## Ca3Mg4 (P63/m)
PET-OMat-S (machine-learned potential) results
elastic stiffness constant C<sub>44</sub>: 9.63 GPa
Poisson's ratio (Hill): 0.370

## CsSr2O6I (R3)
DFT-PBEsol results
elastic stiffness constant C<sub>44</sub>: 20.45 GPa
Poisson's ratio (Hill): 0.346
longitudinal acoustic velocity (polycrystalline average): 4.283 km s⁻¹
speed of sound (shear waves, polycrystal): 2.079 km s⁻¹
Θ<sub>D</sub> (elastic): 266.2 K

## KNa<sub>2</sub>Au<sub>3</sub>As<sub>2</sub> (R-3m, rhombohedral)
PET-OMAD-S+D3(BJ) (machine-learned potential) results
elastic stiffness constant C<sub>44</sub>: 18.39 GPa
Poisson's ratio (Hill): 0.307
longitudinal acoustic velocity (polycrystalline average): 2.892 km s⁻¹
speed of sound (shear waves, polycrystal): 1.526 km s⁻¹
Θ<sub>D</sub> (elastic): 181.7 K

## Mg<sub>2</sub>Sc<sub>3</sub>Ag (P4/mmm, tetragonal)
MACE-MPA-0 (machine-learned potential) results
elastic stiffness constant C<sub>44</sub>: 45.60 GPa
Poisson's ratio (Hill): 0.273
longitudinal acoustic velocity (polycrystalline average): 5.104 km s⁻¹
speed of sound (shear waves, polycrystal): 2.850 km s⁻¹
Θ<sub>D</sub> (elastic): 336.3 K

## CaPtGa (P-6m2, hexagonal)
PET-MAD-S 1.6 (machine-learned potential) results
elastic stiffness constant C<sub>44</sub>: 27.16 GPa
Poisson's ratio (Hill): 0.342
longitudinal acoustic velocity (polycrystalline average): 3.646 km s⁻¹
speed of sound (shear waves, polycrystal): 1.786 km s⁻¹
Θ<sub>D</sub> (elastic): 213.7 K

## Co<sub>3</sub>Al<sub>4</sub> (R-3m, rhombohedral)
PET-OMat-S (machine-learned potential) results
elastic stiffness constant C<sub>44</sub>: 76.99 GPa
Poisson's ratio (Hill): 0.257
longitudinal acoustic velocity (polycrystalline average): 7.032 km s⁻¹
speed of sound (shear waves, polycrystal): 4.023 km s⁻¹
Θ<sub>D</sub> (elastic): 566.0 K

## HgGe<sub>2</sub>S<sub>2</sub> (R-3m, rhombohedral)
PET-OMAD-S (machine-learned potential) results
elastic stiffness constant C<sub>44</sub>: 5.89 GPa
Poisson's ratio (Hill): 0.253

## Hf<sub>2</sub>MoGe<sub>2</sub> (P4/mbm, tetragonal)
PET-OMat-S (machine-learned potential) results
elastic stiffness constant C<sub>44</sub>: 112.2 GPa
Poisson's ratio (Hill): 0.246
longitudinal acoustic velocity (polycrystalline average): 5.012 km s⁻¹
speed of sound (shear waves, polycrystal): 2.907 km s⁻¹
Θ<sub>D</sub> (elastic): 369.4 K

## MgTi4InN2 (P-6m2)
SevenNet-0 (machine-learned potential) results
elastic stiffness constant C<sub>44</sub>: 39.21 GPa
Poisson's ratio (Hill): 0.307
longitudinal acoustic velocity (polycrystalline average): 5.696 km s⁻¹
speed of sound (shear waves, polycrystal): 3.004 km s⁻¹
Θ<sub>D</sub> (elastic): 407.9 K

## La<sub>2</sub>Ni<sub>2</sub>O<sub>5</sub> (P4<sub>2</sub>/m, tetragonal)
DFT-HSE06 results
elastic stiffness constant C<sub>44</sub>: 47.92 GPa
Poisson's ratio (Hill): 0.311
longitudinal acoustic velocity (polycrystalline average): 5.833 km s⁻¹
speed of sound (shear waves, polycrystal): 3.057 km s⁻¹
Θ<sub>D</sub> (elastic): 432.3 K

## Hf2PtS4Se2 (P3m1)
PET-OMat-S+D3(BJ) (machine-learned potential) results
elastic stiffness constant C<sub>44</sub>: 16.23 GPa
Poisson's ratio (Hill): 0.224

## Rb<sub>2</sub>CdF<sub>4</sub> (I4/mmm, tetragonal)
PET-MAD-S 1.6 (machine-learned potential) results
elastic stiffness constant C<sub>44</sub>: 12.81 GPa
Poisson's ratio (Hill): 0.319
longitudinal acoustic velocity (polycrystalline average): 3.903 km s⁻¹
speed of sound (shear waves, polycrystal): 2.011 km s⁻¹
Θ<sub>D</sub> (elastic): 250.3 K

## La<sub>2</sub>Pd<sub>3</sub>Zn<sub>6</sub> (P-62m, hexagonal)
PET-OMat-S (machine-learned potential) results
elastic stiffness constant C<sub>44</sub>: 15.05 GPa
Poisson's ratio (Hill): 0.395
longitudinal acoustic velocity (polycrystalline average): 3.495 km s⁻¹
speed of sound (shear waves, polycrystal): 1.454 km s⁻¹
Θ<sub>D</sub> (elastic): 181.5 K

## CsAuO (I4/mmm, tetragonal)
DFT-r2SCAN results
elastic stiffness constant C<sub>44</sub>: 5.90 GPa
Poisson's ratio (Hill): 0.330
longitudinal acoustic velocity (polycrystalline average): 2.395 km s⁻¹
speed of sound (shear waves, polycrystal): 1.208 km s⁻¹
Θ<sub>D</sub> (elastic): 134.3 K

## Ta2NbWC4 (R3m)
PET-OMAD-S (machine-learned potential) results
elastic stiffness constant C<sub>44</sub>: 193.2 GPa
Poisson's ratio (Hill): 0.294
longitudinal acoustic velocity (polycrystalline average): 6.203 km s⁻¹
speed of sound (shear waves, polycrystal): 3.350 km s⁻¹
Θ<sub>D</sub> (elastic): 503.7 K

## CoNi2Zn (I4/mmm)
MACE-MPA-0 (machine-learned potential) results
elastic stiffness constant C<sub>44</sub>: 104.8 GPa
Poisson's ratio (Hill): 0.318
longitudinal acoustic velocity (polycrystalline average): 5.566 km s⁻¹
speed of sound (shear waves, polycrystal): 2.876 km s⁻¹
Θ<sub>D</sub> (elastic): 423.5 K